Calculated properties

| compound | symmetry | system | method | remark | result |
|---|---|---|---|---|---|
| Pd3Ni3GeSi2 | P-6 | - | SevenNet-0 (machine-learned potential) | - | enthalpy of formation -0.6 eV atom⁻¹ |
| tetragonal ordered In$_{0.8}$Al$_{0.2}$N | I$\bar{4}$m2, tetragonal | - | HSE06 | - | mean atomic volume 14 Å³ per atom |
| monoclinic Zr$_3$Te$_2$S$_2$Se$_2$ | Cm, monoclinic | - | LDA | - | mean atomic volume 25 Å³ per atom |
| cubic ZrPtPb | F$\bar{4}$3m, cubic | with the lattice vectors of ZrPtSn | HSE06 | - | theoretical band gap 1.2 eV |
| YCoAl5 | P4/mmm | on the lattice of ScCoAl5 | HSE06 | - | theoretical band gap 0.0 eV |
| monoclinic ScSbO$_4$ | P2$_1$/c, monoclinic | - | PBEsol | - | reciprocal of the direction-averaged inverse hole effective mass 1.824 m₀; modulus of rigidity (Hill average) 95.23 GPa; VRH Young's modulus 243.7 GPa; ν$_{VRH}$ 0.280; polycrystalline longitudinal sound velocity 7.598 km s⁻¹ |
| tetragonal BeCdSi$_2$P$_4$ | I$\bar{4}$, tetragonal | - | r2SCAN | - | enthalpy of formation -0.3 eV atom⁻¹ |
| trigonal RbLiZnF$_6$ | P312, trigonal | - | PET-MAD-S 1.6 (machine-learned potential) | without LO-TO splitting | highest-frequency Γ mode without LO–TO splitting 486 cm^-1 |